CoPt4Ni (P4/mmm), under uniaxial strain of +2.25% in the [100] direction by HSE06 hybrid DFT → magnetic moment 0.74 μB/atom
Zr2Co2Ag (Immm), +0.75% biaxial strain in the (001) plane by AM05 → magnetic moment 0.10 μB/atom
Ca2FeO3 (P-3m1) by r2SCAN+rVV10 → magnetic moment 0.67 μB/atom
CoAg4Sn (C2/m) by GGA-PBEsol → magnetic moment 0.23 μB/atom